DFT results

formula & symmetry & functional & volume [Å³ per atom] \\
\hline
Mg2Cd2HgSe5 & Imm2 & MACE-MPA-0 (machine-learned potential) & 29.1 \\